Calculated properties

| formula | case | theory | boron-11 quadrupole coupling constant (QCC) [MHz] | Voronoi spin population of the atom [electrons] |
|---|---|---|---|---|
| c-BN | V_N–Mg_B pair, charge -1, spin 1/2, about Cs symmetry, nucleus: B with 3 N at 1.54 to 1.55 Å, with the most spin | r2SCAN on HSE06 geometries | -1.16 | 0.538 |